[DD-r2SCAN] 4H-carborundum [#186], defect pair of a Cl substitutional on C and a C-on-Si antisite, at the h site of C and the k site of Si, spin moment 0 μB in charge state +1 and 1 μB in charge state 0 (remark: such values missed their lab check): relaxation energy in charge state +1, from the equilibrium geometry of charge state 0 = 0.79 eV, Huang–Rhys S of the final charge state +1 after a vertical transition at the geometry of charge state 0 = 14, 1D effective phonon energy ħΩ, charge +1, +1/0 CCD = 52 meV, relaxation energy in charge state 0, from the equilibrium geometry of charge state +1 = 0.64 eV, Huang–Rhys S of the final charge state 0 after a vertical transition at the geometry of charge state +1 = 12, 1D effective phonon energy ħΩ, charge 0, +1/0 CCD = 48 meV
[r2SCAN+rVV10] hydroxylated (-111) face of monoclinic-phase HfO2 with singly coordinated OH at 2.3 nm⁻² and bridging OH at 2.3 nm⁻², gain peak (mostly the C-H stretch of CH3 bonded to C) in the infrared difference spectrum (after less before, reacting groups only, field normal to the surface, 20 cm-1 line width) of the step O-H* + AlEt3 → O-AlEt2* + C2H6, A_cell = 1.3 nm² (remark: such values missed their lab check in r2SCAN+rVV10; the product may have lower forms): ν̃_harm = 2930 cm⁻¹
[HSE06 (partly with r2SCAN force constants) + T-matrix and Boltzmann transport] corundum (aluminum(III) oxide), C interstitial, q = -2, n_def = 1 × 10²⁰ cm⁻³, no scattering by free carriers (remark: the same calculation in r2SCAN missed its lab check on dopants that give free carriers; the defect's scattering is probably a little low): average inverse relaxation time for phonon-defect scattering at 2 THz = 2.8 ns⁻¹, average inverse relaxation time for phonon-defect scattering at 3 THz = 25 ns⁻¹, average inverse relaxation time for phonon-defect scattering at 4 THz = 200 ns⁻¹, average inverse relaxation time for phonon-defect scattering at 6 THz = 210 ns⁻¹, average inverse relaxation time for phonon-defect scattering at 8 THz = 190 ns⁻¹, average inverse relaxation time for phonon-defect scattering at 12 THz = 220 ns⁻¹
[r2SCAN on HSE06 geometries] alpha-quartz SiO2 [P3221], B on Si's site next to S on O's site, charge 0, spin 1/2, about C1 symmetry, nucleus: O with 2 Si at 1.61 Å, 3.02 Å from the atom with the most spin: ¹⁷O C_Q = -5.10 MHz, Voronoi spin population of the atom = 0.018 electrons